| crystal | symmetry | case | theory | remark | result |
|---|---|---|---|---|---|
| PtNiZn₃ (010) surface | No. 15 | t_film = 13.6 Å | r2SCAN meta-GGA | - | near-Fermi-level density of states (DOS, window half-width ≈ 0.2 eV) 0.291 states/eV per atom |
| ZrSeTe | Cm | sheet, 1 layer | SG4 | - | near-Fermi-level density of states (DOS, window half-width ≈ 0.2 eV) 0.220 states/eV per atom |
| LaAu₃Al₃ | - | slab cut parallel to the (100) plane, ~9 Å thick, indexed on the ordered crystal's axes, outermost Al replaced by In | r2SCAN meta-GGA | - | near-Fermi-level density of states (DOS, window half-width ≈ 0.2 eV) 0.527 states/eV per atom |
| LaNiAu₂ (110) surface | No. 63 | t_film = 11.5 Å | HISS | - | near-Fermi-level density of states (DOS, window half-width ≈ 0.2 eV) 0.402 states/eV per atom |
| AgSn₂Se₃ (010) surface | No. 71 | t_film = 11.4 Å | DFT (PBEsol) | - | near-Fermi-level density of states (DOS, window half-width ≈ 0.2 eV) 0.375 states/eV per atom |
| TaWCr₂ (110) surface | No. 225 | t_film = 4.3 Å | rev-vdW-DF2 | - | near-Fermi-level density of states (DOS, window half-width ≈ 0.2 eV) 1.330 states/eV per atom |
| Ti₄Ru₅Sn | No. 123 | - | DFT (PBEsol) | - | near-Fermi-level density of states (DOS, window half-width ≈ 0.2 eV) 0.212 states/eV per atom; arithmetic mean of the Voigt and Reuss shear moduli 113.5 GPa; E_VRH 292.4 GPa; elastic stiffness c11 421.4 GPa; elastic stiffness c12 129.3 GPa; elastic stiffness c13 135.2 GPa |
| BaPd₂Ag₄ (100) surface | No. 139 | t_film = 7.0 Å | DFT (PBEsol) | - | near-Fermi-level density of states (DOS, window half-width ≈ 0.2 eV) 0.246 states/eV per atom |
| AgCu₂Al₂ (100) surface | No. 127 | t_film = 3.6 Å | DFT (PBEsol) | - | near-Fermi-level density of states (DOS, window half-width ≈ 0.2 eV) 0.333 states/eV per atom |
| TiMoAlC | No. 186 | - | HSE06 hybrid DFT | - | near-Fermi-level density of states (DOS, window half-width ≈ 0.2 eV) 0.342 states/eV per atom |
| CaMgBi (100) surface | No. 139 | t_film = 9.0 Å | r²SCAN+SOC | - | near-Fermi-level density of states (DOS, window half-width ≈ 0.2 eV) 0.343 states/eV per atom |
| Ba₂PtGa (112̄0) surface | No. 160 | t_film = 6.7 Å | rev-vdW-DF2 | - | near-Fermi-level density of states (DOS, window half-width ≈ 0.2 eV) 1.084 states/eV per atom |
| Zr₂TiTe₆ | No. 12 | 2D sheet, layer count 2 | r²SCAN+rVV10 | - | near-Fermi-level density of states (DOS, window half-width ≈ 0.2 eV) 0.282 states/eV per atom |
| LaYGa₂Al₂ (112̄0) surface | No. 164 | t_film = 8.6 Å | DFT (PBEsol) | - | near-Fermi-level density of states (DOS, window half-width ≈ 0.2 eV) 0.613 states/eV per atom |
| Ti₂Co | - | slab cut parallel to the (001) plane, approximately 10 Å thick, {100} in cubic notation, with niobium replacing the outermost titanium | MS-PBEl | - | near-Fermi-level density of states (DOS, window half-width ≈ 0.2 eV) 1.077 states/eV per atom; DOS spin polarization near E_F 21.88 %; largest atomic spin magnetic moment 1.387 μ_B |
| CaScZnGa (110) surface | No. 216 | t_film = 12.2 Å | DFT (PBEsol) | - | near-Fermi-level density of states (DOS, window half-width ≈ 0.2 eV) 0.546 states/eV per atom |
| SrPd4Si2 | P42/mnm | (001) surface, 7.5 Å film | r2SCAN meta-GGA | - | near-Fermi-level density of states (DOS, window half-width ≈ 0.2 eV) 0.414 states/eV per atom |
| CaNiO₃ (112̄0) surface | No. 167 | t_film = 5.3 Å | BEEF-vdW | - | near-Fermi-level density of states (DOS, window half-width ≈ 0.2 eV) 0.352 states/eV per atom |
| Zr₃Au₂Zn₄ (001) surface | No. 12 | t_film = 14.0 Å | r²SCAN+SOC | - | near-Fermi-level density of states (DOS, window half-width ≈ 0.2 eV) 0.642 states/eV per atom |
| beta-Nb₂C (101̄0) surface | - | t_film = 10.9 Å | r2SCAN meta-GGA | - | near-Fermi-level density of states (DOS, window half-width ≈ 0.2 eV) 0.534 states/eV per atom |
| Sc₃Zr₂N₄ (101̄1) surface | No. 166 | t_film = 8.3 Å | DFT-LDA | - | near-Fermi-level density of states (DOS, window half-width ≈ 0.2 eV) 0.625 states/eV per atom |
| LiVSi₂O₆ clinopyroxene (001) surface | No. 15 | t_film = 7.4 Å | r2SCAN meta-GGA | - | near-Fermi-level density of states (DOS, window half-width ≈ 0.2 eV) 0.198 states/eV per atom; DOS spin polarization near E_F 100 %; largest atomic spin magnetic moment 2.118 μ_B |
| Mn₂CoZn | - | slab cut parallel to the (110) plane, thickness ≈ 8 Å, Ge substituted for the outermost Zn | HSE06 hybrid DFT | - | near-Fermi-level density of states (DOS, window half-width ≈ 0.2 eV) 0.279 states/eV per atom; DOS spin polarization near E_F -6.10 %; largest atomic spin magnetic moment 3.916 μ_B |
| CuO₂ | No. 166 | - | DFT-LDA | - | near-Fermi-level density of states (DOS, window half-width ≈ 0.2 eV) 0.907 states/eV per atom; average electron speed at the Fermi level 2.251 10⁵ m/s |
| Sc2TeSe | P-6m2 | (11-20) surface, 7.7 Å film | v2-sregTM | - | near-Fermi-level density of states (DOS, window half-width ≈ 0.2 eV) 0.836 states/eV per atom |
| IrAuSn₄ | - | slab cut parallel to the (101) plane, approximately 11 Å thick, {111} in cubic notation, with lead replacing the outermost tin | DFT (PBEsol) | - | near-Fermi-level density of states (DOS, window half-width ≈ 0.2 eV) 0.412 states/eV per atom |
| TiRh₅Ga₄ (110) surface | No. 123 | t_film = 8.3 Å | r2SCAN meta-GGA | - | near-Fermi-level density of states (DOS, window half-width ≈ 0.2 eV) 0.454 states/eV per atom |
| LaIr₂Al₂ (100) surface | No. 129 | t_film = 10.7 Å | r2SCAN meta-GGA | doubtful | near-Fermi-level density of states (DOS, window half-width ≈ 0.2 eV) 0.576 states/eV per atom |
| V₄W | No. 166 | - | HSE06 hybrid DFT | - | near-Fermi-level density of states (DOS, window half-width ≈ 0.2 eV) 1.113 states/eV per atom |
| Ru2CoNiAl4 | I4/mmm | (100) surface, 4.2 Å film | DFT (PBEsol) | - | near-Fermi-level density of states (DOS, window half-width ≈ 0.2 eV) 1.236 states/eV per atom |
| Pt₄In | No. 87 | - | DFT-LDA | - | near-Fermi-level density of states (DOS, window half-width ≈ 0.2 eV) 1.050 states/eV per atom |
| Ti2NbAl9 | Immm | (001) surface, 17.2 Å film | HSE12s | - | near-Fermi-level density of states (DOS, window half-width ≈ 0.2 eV) 0.380 states/eV per atom |